First-principles data

Within HSE, V_O in amorphous In-Zn-O (In:Zn = 5:1 at. ratio) (averaged over 3 sites with 3 In and 1 Zn around the O site) (remark: a learned potential made the glass; probably too shallow; leaves out levels buried in the valence band; some of its traps are shallow in r2SCAN, and may ionise in a larger cell) is found to have an Ed − EC (filled KS defect level), q = 0 of -0.24 eV.
Within HSE, ScNi2In [Fm-3m] (r2SCAN structure) is found to have a resistivity–mean free path product, constant-λ approximation of 9.06 ×10⁻¹⁶ Ω m².
Within PBE0-D3(BJ) on r²SCAN+rVV10 geometries, one Ar atom in amorphous SiBCN with 8% H (modelled as Si28B24N54C8H10) (at one cell's bottleneck, in a ring of 8 Si, 3 B and 11 N atoms, centred 1.98 Å from the nearest atom of the undisturbed glass, closest contact Ar to H 2.27 Å) (remark: not checked against measurements; the glass is a bond-switching model; counted from a lower form of the glass) is found to have an overall diffusion barrier along the optimal minimum-energy path (MEP) through the glass, referenced to the lowest-energy site of 1.69 eV.
A surface Ru atom (bonded to 2 H and 9 Ru, and to O of the adsorbate; level with the adsorbate-free surface's top heavy atom; one of 3 alike) beside reacted atomic O (turned into OH (with H from the slab, on Ru)) on Ru(0001) slab with H adatoms in threefold fcc sites at full monolayer coverage (adsorbate coverage of 0.99 per nm²) was studied in r²SCAN+rVV10 (remark: other products may be lower), where its d(Ru–H) equals 1.89 Å, its minimum bond distance r_min(Ru–Ru) equals 2.62 Å, its longest Ru–Ru bond length equals 2.74 Å and its Ru–O bond length to the adsorbate equals 2.15 Å.
the gas-phase reaction HfBr4 + NH3 → HfBr3(NH2) + HBr was studied in CCSD(T)//PBE0-D3(BJ) (remark: not checked against measurements), where its enthalpy change of the reaction at 298 K equals 73.9 kJ mol⁻¹.
Within PBE0-D3(BJ)//ωB97X-D3(BJ), the gas-phase dissociation BMe2(NEtMe) → BMe2 + NEtMe (remark: not checked against measurements) is found to have a bond cleavage energy at 0 K of 5.05 eV.
charge-compensated La/Ga co-doped polar orthorhombic Hf₀.₅Zr₀.₅O₂ (Pca2_1) with La on 3.12% and Ga on 3.12% of cation sites and vacancies on 1.56% of O sites (σ = 0, single SQS configuration, Hf₁₅Zr₁₅LaGaO₆₃) was studied in r²SCAN, where its tr(ε^S)/3 (static, relative) equals 24.0, its long-axis (a) static dielectric constant, strain-clamped equals 21.6, its static dielectric constant along b at fixed strain equals 24.9 and its clamped static relative permittivity along the polar axis c equals 25.5.
Cr on Hf's site in monoclinic HfO2 [P21/c] (charge +2, spin 1, about C1 symmetry, nucleus: Cr with 6 O at 1.65 to 2.18 Å, part of the defect and with the most spin) was studied in r²SCAN on HSE06 geometries (remark: a lower, rearranged state exists), where its Voronoi atomic spin population ρ equals 1.121 electrons.
a Ge dangling bond with two Ge and one Si back-bond near the SiO₂/Si₀.₂₅Ge₀.₇₅(001) interface, the Si₀.₂₅Ge₀.₇₅ relaxed (0.5 Å into the Si0.25Ge0.75 from interface 2, total charge +1, reaction: Ge-H + H on an anion → bare Ge + H2) was studied in r²SCAN (remark: one path at one site in one model; only H's modes are counted; the same calculation in HSE06 missed its lab check), where its vibrational zero-point term in the forward activation barrier for ¹H equals -0.146 eV, its ΔE_ZPE‡ (forward, D) equals -0.104 eV, its ZPE correction to the reverse activation energy (H) equals -0.019 eV, its zero-point correction to the reverse barrier with deuterium equals -0.014 eV, its reaction ZPE change, products minus reactants, with ¹H equals -0.127 eV and its difference in zero-point energy between products and reactants, with deuterium equals -0.090 eV.
the gas-phase reaction Ru(C2H5)Cp(CO) + cyclo[NHSiH2NHSiH2] → RuH(cyclo[NSiH2NHSiH2])(C2H5)Cp(CO) (second reactant: a molecular model of a silazane ring of two Si; surface modeled: silicon nitride) was studied in ωB97X-D3(BJ) (remark: a species has a lower, rearranged form), where its separation in the product of the hydrogen and nitrogen atoms whose bond was cleaved equals 3.30 Å, its residual H···N Mayer bond order in the product after cleavage of that bond equals 0.00, its distance between the newly bonded Ru and H atoms in the product equals 1.56 Å, its Mayer bond order (MBO) of the newly formed Ru–H bond in the product equals 0.75, its distance between the newly bonded Ru and N atoms in the product equals 2.05 Å and its Mayer bond order (MBO) of the newly formed Ru–N bond in the product equals 0.64.
Within HISS, amorphous indium zinc oxide (In:Zn = 2:1 in atomic ratio) with interstitial hydrogen (mean across sites) (remark: a learned potential made the glass; not checked against measurements; only 9 of 32 sites gave a value; in r2SCAN it would probably ionise first at most sites; a larger cell would probably lower r2SCAN's barrier at most sites) is found to have a lowest elementary-step barrier for H leaving a metal to become a hydroxyl, charge -1 of 1.48 eV.
Within transition-state theory on r²SCAN+rVV10, the reaction SiHCl3(g) → SiHCl2* + Cl* (dissociative adsorption; the two halves go to the two atoms of one dimer) at whichever two nearby dimer atoms give the lowest path (bare Ge and bare Ge) on clean Ge(001)-2×1 (2.56 nm² cell) (remark: this method missed its lab check on barriers) is found to have a common logarithm of the barrier-crossing frequency per free site, in s⁻¹, from the gas at 1 Torr and 300 °C of 0.7, a common logarithm of the barrier-crossing frequency per free site, in s⁻¹, from the gas at 1 Torr and 400 °C of 0.7, a common logarithm of the barrier-crossing frequency per free site, in s⁻¹, from the gas at 1 Torr and 500 °C of 0.8, a log10 k (s⁻¹) for barrier crossing from the adsorbed state, 300 °C of 8.4, a log10 k (s⁻¹) for barrier crossing from the adsorbed state, 400 °C of 8.8 and a log10 k (s⁻¹) for barrier crossing from the adsorbed state, 500 °C of 9.2.
the product complex for the gas-phase protonolysis reaction NbF₅ + HCl → NbClF₄ + HF (multiplicity = 1) was studied in ωB97X-D3(BJ), where its hydrogen–fluorine distance for the bond that the reaction forms equals 0.94 Å and its MBO(H–F) for the bond formed during the reaction equals 0.90.
An In atom (bonded to 5 O; 2.62 Å from the defect) at an O vacancy holding two H (charge 0; as two H on metals; the missing O was bonded to 2 Ga and 1 Zn; nearest metals Ga at 1.9 Å, Zn at 2.1 Å, Ga at 2.2 Å, In at 3.4 Å and Ga at 3.7 Å) in amorphous InGaZnO4 of low density (5.24 g/cm³) was studied in LAK on r²SCAN geometries (remark: such values missed their lab check, which had only other elements; a learned potential made the glass), where its indium-115 quadrupolar coupling C_Q equals -201 MHz.
Within r²SCAN+rVV10, Ta adatom on free-standing 1H-WSe₂ monolayer with a WSe_6 vacancy, one W removed with all six nearest Se (at the transition state for crossing the sheet) is found to have a perpendicular distance from the mid-plane of the sheet of 0.43 Å, a QTAIM charge of Ta of 0.87 e, a Hirshfeld spin population of Ta, N↑ − N↓ of 0.18 Bohr magnetons, a total spin magnetic moment of 1 Bohr magnetons, a nearest-neighbor Ta–W distance of 2.93 Å and a sheet deformation energy of 1.71 eV.
Within ωB97M-V/C-PCM//B3LYP-D4, the aq. reaction forming Al(OH)₃(H₂O) plus HfF(OH)₃ from HF plus Hf(OH)₃(OAl(OH)₂(H₂O)) (1 mol dm⁻³ in pure water, undissociated forms, no explicit solvent) (remark: checked against only a few measurements) is found to have a free-energy change ΔG from reactants to products at 25 °C of -32.0 kJ mol⁻¹.
Bis(tert-butylimido)bis(dimethylamido)molybdenum adsorbed on a full inhibitor layer of pyridine (bound by pyridine → C5H4N* + ½ H2; 4.5 per nm²), less one molecule per cell, on TiN(100) (clean surface) (1.78 nm² surface unit cell) was studied in optB88-vdW//r²SCAN+rVV10 (remark: not checked against measurements), where its adsorption energy of the intact molecule, negative when bound equals -0.97 eV.
a single Al adatom on graphene was studied in transition-state theory on r²SCAN+rVV10 (remark: this method missed its lab check on barriers), where its hopping rate per path in the easiest direction at 25 °C equals 4.2e+10 s⁻¹ and its hopping rate per path in the easiest direction at 100 °C equals 9.3e+10 s⁻¹.
Within rev-vdW-DF2, the reaction Ta((CH3)3CNH)(NH)* → Ta((CH3)3CNH2)N* on N-terminated ε-TaN(10-11) is found to have a r(N···H) of the scissile bond in the transition structure of 1.31 Å, a r(N···H) of the newly forming bond in the transition structure of 1.37 Å, a magnitude of the imaginary vibrational wavenumber at the saddle point, slab kept rigid of 1447 cm⁻¹, a q_Bader(ads) at the TS of 0.03 e and a ZPE correction to the forward barrier of -0.11 eV.
The B_Si defect in zircon-type hafnium silicate (charge 0, spin 1/2, about Cs symmetry, nucleus: B with 4 O at 1.45 to 1.63 Å, part of the defect, 1.63 Å from the atom with the most spin) was studied in DD-PBE0 on HSE06 geometries, where its isotropic component of the boron-11 hyperfine interaction equals -13.4 MHz, its dipolar hyperfine coupling T of ¹¹B (A∥ = a_iso + 2T) equals 2.93 MHz, its ¹¹B nuclear quadrupole coupling eQV_zz/h equals 1.79 MHz and its Voronoi atomic spin population ρ equals -0.014 electrons.
an isolated system of one neutral technetium atom and one neutral palladium atom (spin-polarized (unrestricted), lowest state found) was studied in scalar-relativistic Hartree-Fock (remark: unlike r2SCAN's), where its Nα − Nβ at R = 0.45 Å equals 5, its Nα − Nβ at R = 0.6 Å equals 5, its Nα − Nβ at R = 0.7 Å equals 5 and its Nα − Nβ at R = 0.8 Å equals 5.
Within detailed balance with unit sticking on r²SCAN+rVV10//rev-vdW-DF2, H2 adsorbed on Si-terminated hexagonal MoSi2(10-11) (remark: the same calculation in rev-vdW-DF2 missed its lab check on binding energies) is found to have a log10 of the rate constant for desorption in s⁻¹ at 200 °C of 11.4, a log10 of the rate constant for desorption in s⁻¹ at 300 °C of 11.3 and a log10 of the rate constant for desorption in s⁻¹ at 400 °C of 11.3.
Within ωB97M-V/SMD//B3LYP-D4, the second transition state in the aqueous cleavage of the Si-O bond of SiH(OSiH3)2-OSiH3 (a cluster model of hydrogen silsesquioxane) by HF with H3O⁺ (3 further explicit waters, etchant at 1 mol/L, its parts already together, associative path; at this point: Si-O breaks) is found to have a Wiberg bond order (WBO) of the silicon–oxygen bond to the leaving group of 0.20, an IAO atomic charge at the Si centre of 1.69 e and an IAO charge on the leaving O of -0.87 e.
Within rev-vdW-DF2, P/Rh(110) (1.6 P/nm², most stable site) is found to have a Δz of P from the topmost clean-surface atoms (positive outward) of 0.95 Å, a d_min(P–Rh) of 2.28 Å and a Bader net atomic charge Q(P) of -0.01 e.